Calculated properties

Calculations on hexagonal Hf1 In2 O6 Zn1 (P6̄m2) with GGA-PBE yield a volume per atom of 13.2 Å³/atom.

Calculations on SnGe3O8 (C2/m) with rigid-ion Morse (force field) yield a volume per atom of 10.0 Å³/atom.